Computed values

Calculations on CuPdBa6 (10-10) in P-31c, #163 (terminated by Ba4Cu over Ba4Pd2) with r2SCAN yield a γ_surf of 0.36 J/m².
Calculations on Pd2SrBaP2 (10-10) in P-3m1, #164 (terminated by a half-occupied layer of BaSr over PdP) with r2SCAN yield a γ_surf of 1.08 J/m².
Calculations on Zn13Ba (110) in Fm-3c, #226 (terminated by Zn over 2 Zn) with r2SCAN yield a γ_surf of 1.16 J/m².
With r²SCAN+rVV10, we obtain for the (10-1) surface of PdTe5 in P2/m (ending in half a plane of Te over Te and PdTe2) a γ_surf of 0.43 J/m².
Calculations on InCu (10-11) in P6/mmm, #191 (terminated by a half-occupied layer of Cu over In) with r2SCAN yield a γ_surf of 0.96 J/m².
Calculations on InMgYTe3 (011) in Cmcm, #63 (terminated by Mg over Te) with r²SCAN+rVV10 yield a γ_surf of 0.43 J/m².
With r2SCAN, we obtain for PdBa2O3 (101) in Immm, #71 (terminated by Ba over O) a γ_surf of 0.89 J/m².
Calculations on the (001) surface of Ca2Nb2O7 in P21 (ending in CaO over O) with r2SCAN yield a γ_surf of 0.51 J/m².
With r2SCAN, we obtain for CuLa4O7 (010) in C2/m, #12 (terminated by CuLa4O7 over CuLa4O7) a γ_surf of 1.11 J/m².
With r2SCAN, we obtain for CuZr3 (100) in P4/mmm, #123 (terminated by a half-occupied layer of Zr over ZrCu) a γ_surf of 1.99 J/m².
With r2SCAN, we obtain for A-type Y2O3 (0001) in P-3m1, #164 (terminated by O over Y) a γ_surf of 0.91 J/m². When Y2O3 (cubic, Ia-3) is measured, the mean surface energy is 1.66 J/m² (surface enthalpy).
Calculations on A15 GaMo3 (211) (terminated by Mo over MoGa) with r2SCAN yield a γ_surf of 2.89 J/m².